DFT results

When Cd2Sr3Sb2F4 [I4/mmm, no. 139] is calculated with HSE06 (remark: or more), the HSE06 hole effective mass along the heaviest direction is 50 mₑ.

When Fm-3m LiCl(100) on Pnna GeAsSe(001) is calculated with r2SCAN+rVV10 with HSE06 band edges, the ΔEv (film relative to the substrate) is -1.73 eV and the ΔEc (film relative to the substrate) is 3.89 eV.

We ran r²SCAN on Pd/GaP (001) and found that its interface energy E_int is -1.49 J/m².

When a Mo2N (100) [I41/amd]/ZnS (110) [F-43m] stack is calculated with r2SCAN+rVV10, the shortest interatomic distance across the interface is 2.35 angstrom and the potential step due to the interface dipole is -0.530 eV.

We ran r2SCAN+rVV10 on a LaZn (100) [Pm-3m]/SrSnO3 (010) [Pnma] stack and found that its shortest interatomic distance across the interface is 2.07 angstrom and its potential step due to the interface dipole is 0.593 eV.

We ran r²SCAN on Ti2Ge [P-62m, no. 189] and found that its ρ_calc is 5.74 g/cm3, its energy relative to competing phases is -4 meV/atom, its cohesive energy per atom is 5.09 eV atom⁻¹ and its DOS(EF) is 0.54 per eV per atom.

We ran r2SCAN+rVV10 on a Ru5Si3 (110) [Pbam]/La2GeI2 (0001) [R-3m] stack (remark: this method failed a lab check: work of separation) and found that its work of separation W_sep is 0.736 J/m².

When a ScSe (100) [Fm-3m]/KF (100) [Fm-3m] stack is calculated with r2SCAN+rVV10 (remark: this method failed a lab check: work of separation), the work of separation W_sep is 0.162 J/m².

We ran HSE06+SOC on the interface of In0.125Ga0.875As0.25Sb0.75 with AlSb0.875As0.125, pseudomorphic on InAs(001) and found that its ΔEc (second layer relative to the first layer) is 0.736 eV, its ΔEv (first layer relative to the second layer) is 0.417 eV, its computed band gap Eg of the first layer is 0.344 eV and its computed band gap Eg of the second layer is 1.50 eV.

When a Cu (111) [Fm-3m]/Ba3P2O8 (0001) [R-3m] stack is calculated with r2SCAN+rVV10 (remark: this method failed a lab check: work of separation), the work of separation W_sep is 0.390 J/m².

We ran vdW-DF-cx on TaMg2N2 [P-3m1, no. 164] and found that its −ΔE for reaction with Mg(s) is 0.00 eV per Mg atom.

When the interface of In0.25Ga0.75As0.75Sb0.25 with In0.125Al0.625Ga0.25As0.5Sb0.5, pseudomorphic on InP(001) is calculated with HSE06+SOC, the ΔEc (second layer relative to the first layer) is 0.823 eV, the ΔEv (first layer relative to the second layer) is 0.167 eV, the computed band gap Eg of the first layer is 0.534 eV and the computed band gap Eg of the second layer is 1.52 eV.

We ran r2SCAN+rVV10 on a Fe (110) [Im-3m]/MgO (100) [Fm-3m] stack, coincidence cell 2 (remark: this method failed a lab check: work of separation) and found that its work of separation W_sep is 0.929 J/m².

When a SiO2 (10-11) [P3221]/C (110) [Fd-3m] stack, coincidence cell 2 is calculated with r2SCAN+rVV10, the shortest interatomic distance across the interface is 1.40 angstrom.

We ran HSE06+SOC on the interface of Ge with Ge0.375Si0.625, pseudomorphic on Si0.75Ge0.25(001) and found that its ΔEc (second layer relative to the first layer) is -0.267 eV, its ΔEv (first layer relative to the second layer) is 0.659 eV, its computed band gap Eg of the first layer is 0.583 eV and its computed band gap Eg of the second layer is 0.976 eV.

When Ti3Ge [Pm-3m, no. 221] (partner: Zn(0001)) is calculated with r²SCAN, the W_adh with Zn(0001) (DFT, r²SCAN) is 2.05 J/m².

When a BeO (0001)A [P63mc]/Si2N2O (100) [Cmc21] stack, coincidence cell 4 is calculated with r2SCAN+rVV10, the shortest interatomic distance across the interface is 1.49 angstrom.

When IrP3 (110) [Im-3] covered by AgCl (110) [Fm-3m], coincidence cell 2 is calculated with r2SCAN+rVV10 with HSE06 band edges, the ΔEv (film relative to the substrate) is -1.74 eV and the ΔEc (film relative to the substrate) is -0.0755 eV.

When the (111) surface of V5B6 [Amm2] is calculated with r²SCAN, the surface energy σ is 3.34 J/m².

When the interface of Al0.3125In0.6875P with ZnSe, pseudomorphic on Ge(110) is calculated with HSE06+SOC, the ΔEv (first layer relative to the second layer) is 0.445 eV, the computed band gap Eg of the first layer is 2.00 eV and the computed band gap Eg of the second layer is 2.32 eV.

We ran r2SCAN+rVV10 on a GaP (110) [F-43m]/Si (110) [Fd-3m] stack and found that its work of separation W_sep is 2.81 J/m², its shortest interatomic distance across the interface is 2.27 angstrom and its potential step due to the interface dipole is -0.156 eV.

When a NbSe2 (0001) [P63/mmc]/Fe3C (110) [Pnma] stack is calculated with r2SCAN+rVV10, the shortest interatomic distance across the interface is 2.45 angstrom and the contact potential Vc is 1.27 eV.

When an AuSn (10-10) [P63/mmc]/SrSnO3 (010) [Pnma] stack is calculated with r2SCAN+rVV10, the shortest interatomic distance across the interface is 2.09 angstrom and the potential step due to the interface dipole is 0.253 eV.

When Fm-3m Al(100) on C2/m Ga2O3(100) is calculated with r2SCAN+rVV10, the shortest interatomic distance across the interface is 1.87 angstrom and the potential step due to the interface dipole is 0.415 eV.